Computed values

Experimentally, In2O3 (Ia-3) has an electron affinity of 4.5 eV. According to DFT-PBEsol, the Rh2O3(II)-type In<sub>2</sub>O<sub>3</sub>(010) surface (5.6 Å film) has a CBM depth below vacuum of 5.64 eV.
At the revTPSS level, the TiCs<sub>2</sub>Cl<sub>6</sub>(111) surface in #225 (17.6 Å film) shows a CBM depth below vacuum of 4.22 eV.
In the lab, HfO2 (phase not stated) shows an electron affinity of 2.5 eV. According to DFT-r2SCAN, the tetragonal HfO<sub>2</sub>(100) surface (7.2 Å film) has a CBM depth below vacuum of 1.94 eV.
At the rev-vdW-DF2 level, a nanosheet of Sn<sub>2</sub>ZrS<sub>6</sub> in #12 (2 layers) shows a CBM depth below vacuum of 5.97 eV.
At the DFT-PBE level, the (100) surface of ScIn2N3 in Cmc21 (16.0 Å film) shows a CBM depth below vacuum of 4.26 eV.
At the PBE0@PBE level, the 2H-AlP(11-20) surface (7.8 Å film) shows a CBM depth below vacuum of 3.36 eV.
According to DFT-r2SCAN, the Cd<sub>3</sub>SSe<sub>2</sub>(100) surface in #44 (4.3 Å film) has a CBM depth below vacuum of 3.71 eV.
According to PW91, a sheet of InS has a CBM depth below vacuum of 4.53 eV.
At the HSE06@PBE level, the wolframite-type TaInO<sub>4</sub>(010) surface (17.4 Å film) shows a CBM depth below vacuum of 3.41 eV.
According to optB88-vdW, the (110) surface of chalcopyrite ZnSnAs2 in I-42d (6.2 Å film) has a CBM depth below vacuum of 4.65 eV.
In the lab, the (110) surface of InSb (F-43m) shows an electron affinity of 4.59 eV (single crystal, (110) face, photoelectric threshold minus gap). According to DFT-HSE06, the (110) surface of zinc-blende InSb in F-43m (9.4 Å film) has a CBM depth below vacuum of 3.58 eV.
At the DFT-PBEsol level, the ordered AlAs<sub>0.5</sub>Sb<sub>0.5</sub>(11-20) surface in #156 (4.2 Å film) shows a CBM depth below vacuum of 3.83 eV.